DFT (r2SCAN) predicts that ordered Hf0.5Zr0.5N (space group P-6m2, No. 187) has an electronic density of states near the Fermi level (within about 0.4 eV) of 0.256 states/eV per atom.

WC gives neutral V_Y in yttrium hexaboride (space group Pm-3m, No. 221) (calculated in a cell of 28 atoms) an electronic density of states near the Fermi level (within about 0.4 eV) of 0.062 states/eV per atom.

vdW-DF-cx gives Nb_Hf in ordered Hf0.5Ti0.5N (space group P4/mmm, No. 123) (1/8 substitution) an electronic density of states near the Fermi level (within about 0.4 eV) of 0.377 states/eV per atom.

LDA (VWN) gives ordered W0.5Mo0.5Te2 (space group Pm, No. 6) an electronic density of states near the Fermi level (within about 0.4 eV) of 0.338 states/eV per atom.

DFT (PBEsol) predicts that a neutral Zr vacancy in ZrN (space group P63/mmc) (under +1.5% of biaxial strain in the (0001) plane, 36-atom cell) has an electronic density of states near the Fermi level (within about 0.4 eV) of 0.273 states/eV per atom.

DFT (PBEsol) predicts that Ti_Mn in manganese diboride (space group P6/mmm, No. 191) (1/8 substitution) has an electronic density of states near the Fermi level (within about 0.4 eV) of 0.335 states/eV per atom, a spin polarization ratio near the Fermi energy of -10.78 %, a net spin magnetization integrated over the cell of 2.674 Bohr magnetons and a largest local spin magnetic moment μ_spin of 2.110 Bohr magnetons.

DFT (PBE) gives P substituting for Se in a sheet of NbSSe (1 in 12) (remark: doubtful: the average over energy may be far from the value at the Fermi level itself, and can even change the other way) an electronic density of states near the Fermi level (within about 0.4 eV) of 0.663 states/eV per atom.

DFT (r2SCAN) gives ordered Sn0.5Ge0.5 (space group P3m1, No. 156) an electronic density of states near the Fermi level (within about 0.4 eV) of 0.108 states/eV per atom.

DFT (PBE) gives Ga substituting for Be (site 5 of 10) in Be24HfMn (space group C2/m) (1 in 24) an electronic density of states near the Fermi level (within about 0.4 eV) of 0.202 states/eV per atom, a spin polarization ratio near the Fermi energy of -3.75 %, a net spin magnetization integrated over the cell of 2.255 Bohr magnetons and a largest local spin magnetic moment μ_spin of 2.470 Bohr magnetons.

DFT (r2SCAN) predicts that Ag_Au in ScAuSi (space group P-6m2, No. 187) (1/8 substitution) has an electronic density of states near the Fermi level (within about 0.4 eV) of 0.377 states/eV per atom.

DFT (r2SCAN) predicts that Mo substituting for Ti (site 2 of 4) in Ti6CN5 (space group P2/m) (1 in 12) has an electronic density of states near the Fermi level (within about 0.4 eV) of 0.381 states/eV per atom.

DFT (PBEsol) gives Sn_Sb (13-fold site) in Co3Ag3Sb2 (space group P4mm, No. 99) (12.5% Sn doping) an electronic density of states near the Fermi level (within about 0.4 eV) of 0.892 states/eV per atom, a spin polarization ratio near the Fermi energy of -43.38 %, a net spin magnetization integrated over the cell of 14.51 Bohr magnetons and a largest local spin magnetic moment μ_spin of 1.557 Bohr magnetons.

DFT (PBEsol) gives Fe6CoPtPd2Ni2 (space group Cm, No. 8) an electronic density of states near the Fermi level (within about 0.4 eV) of 0.839 states/eV per atom, a spin polarization ratio near the Fermi energy of -40.27 %, a largest local spin magnetic moment μ_spin of 2.802 Bohr magnetons and a Fe3PtPdNi–Fe3CoPdNi mixing energy (Amm2 endmembers as reference) of 5.478 meV per atom.

DFT (r2SCAN) predicts that neutral V_Hf (site 2 of 4) in Hf8N5 (space group P-4m2, No. 115) (calculated in a cell of 26 atoms) has an electronic density of states near the Fermi level (within about 0.4 eV) of 0.407 states/eV per atom.

DFT (PBEsol) predicts that Mo_W in TiWRh2 (space group P4/mmm, No. 123) (25% Mo doping) has an electronic density of states near the Fermi level (within about 0.4 eV) of 0.864 states/eV per atom.

DFT (PBE) predicts that As_Si (site 2 of 3) in Ir2Pt2GeSi3 (space group Pm, No. 6) (16.7% As doping) has an electronic density of states near the Fermi level (within about 0.4 eV) of 0.215 states/eV per atom.

DFT (PBE) gives low-temperature covellite (cupric sulfide) an electronic density of states near the Fermi level (within about 0.4 eV) of 0.334 states/eV per atom.

DFT (r2SCAN) predicts that Cd_Zn in ZnAl3C3 (space group R3m, No. 160) (14.3% Cd doping) (remark: doubtful) has an electronic density of states near the Fermi level (within about 0.4 eV) of 0.386 states/eV per atom.

DFT (PBE) predicts that Hg2PBr (space group R3m) has an electronic density of states near the Fermi level (within about 0.4 eV) of 0.115 states/eV per atom.

DFT (PBE) gives Si_As in Hf3As2S3 (space group P-62m, No. 189) (1/6 substitution) an electronic density of states near the Fermi level (within about 0.4 eV) of 0.231 states/eV per atom.

revPBE predicts that neutral V_Ti (next to 3 C and 3 N) in Ti4C3N (space group R-3m, No. 166) (calculated in a cell of 32 atoms) has an electronic density of states near the Fermi level (within about 0.4 eV) of 0.217 states/eV per atom.

optB86b-vdW predicts that WMoN2 (space group P63/mmc) has an electronic density of states near the Fermi level (within about 0.4 eV) of 0.424 states/eV per atom.

PBE+D3(BJ) predicts that P_Te (next to 3 Pd) in PdPtTe2 (space group R3m, No. 160) (1/14 substitution) has an electronic density of states near the Fermi level (within about 0.4 eV) of 0.480 states/eV per atom.

DFT (r2SCAN) predicts that B2 PdCu (remark: doubtful) has an electronic density of states near the Fermi level (within about 0.4 eV) of 0.584 states/eV per atom.